Simulation summary

[r2SCAN meta-GGA] orthorhombic GaZn2MgSr (space group No. 44): Re(ε) at 633 nm = -3.6, ε2 at 633 nm = 16
[r2SCAN meta-GGA] hexagonal Au5Sc (space group No. 189): Re(ε) at 633 nm = 0.59, ε2 at 633 nm = 14
[r2SCAN meta-GGA] MgZn2-type Re2Sm: Re(ε) at 633 nm = -5.3, ε2 at 633 nm = 28
[r2SCAN meta-GGA] hexagonal AlAuMn (space group No. 194): Re(ε) at 633 nm = 3.6, ε2 at 633 nm = 22
[r2SCAN meta-GGA] tetragonal AlPd3Y2Si4 (space group No. 115): Re(ε) at 633 nm = 4.9, ε2 at 633 nm = 17
[r2SCAN meta-GGA] tetragonal AuPt4Y2Ge3 (space group No. 115): Re(ε) at 633 nm = -3.4, ε2 at 633 nm = 10
[r2SCAN meta-GGA] orthorhombic Ga4Pt2MgY (space group No. 38): Re(ε) at 633 nm = -0.48, ε2 at 633 nm = 20
[r2SCAN meta-GGA] orthorhombic Ga3Ru3Sc2 (space group No. 47): Re(ε) at 633 nm = 1.3, ε2 at 633 nm = 22
[r2SCAN meta-GGA] Sr4Pt2Zn3 (space group C2/m): Re(ε) at 633 nm = -7.0, ε2 at 633 nm = 11
[r2SCAN meta-GGA] orthorhombic ordered RhSn0.5Ge0.5 (space group No. 59): Re(ε) at 633 nm = -3.2, ε2 at 633 nm = 18
[r2SCAN meta-GGA] tetragonal SnPd2Mg2 (space group No. 127): Re(ε) at 633 nm = -18, ε2 at 633 nm = 15
[r²SCAN+rVV10] orthorhombic La3SeS2 (space group No. 71): Re(ε) at 633 nm = -2.7, ε2 at 633 nm = 2.1
[r2SCAN meta-GGA] CrMnCoGe (space group F-43m): Re(ε) at 633 nm = 19, ε2 at 633 nm = 16
[r2SCAN meta-GGA] HfZr3Ir2 (space group Pmc21): Re(ε) at 633 nm = 4.2, ε2 at 633 nm = 20
[r2SCAN meta-GGA] rhombohedral Pt6PdCa2SrB2 (space group No. 166): Re(ε) at 633 nm = -7.4, ε2 at 633 nm = 17
[r2SCAN meta-GGA] tetragonal Sn6Ru4Sr (space group No. 121): Re(ε) at 633 nm = 14, ε2 at 633 nm = 13
[r2SCAN meta-GGA] monoclinic In3Ba2Ge (space group No. 8): Re(ε) at 633 nm = 6.4, ε2 at 633 nm = 20
[r2SCAN meta-GGA] triclinic Pt6BaB3 (space group No. 1): Re(ε) at 633 nm = 2.3, ε2 at 633 nm = 19
[r2SCAN meta-GGA] Zr10Si3Sb3 (space group P-62m): Re(ε) at 633 nm = 1.0, ε2 at 633 nm = 18
[r2SCAN meta-GGA] orthorhombic Ag3Cu2Pd3 (space group No. 71): Re(ε) at 633 nm = -7.6, ε2 at 633 nm = 15
[r2SCAN meta-GGA] Ca6MgIn5 (space group Cmmm): Re(ε) at 633 nm = -5.1, ε2 at 633 nm = 14
[r2SCAN meta-GGA] monoclinic Zn2AgBa2 (space group No. 12): Re(ε) at 633 nm = -9.7, ε2 at 633 nm = 9.1
[r2SCAN meta-GGA] orthorhombic Au6Cu5Sc (space group No. 65): Re(ε) at 633 nm = -6.9, ε2 at 633 nm = 14
[r2SCAN meta-GGA] cubic barium hexaboride (space group No. 221): Re(ε) at 633 nm = 12, ε2 at 633 nm = 3.0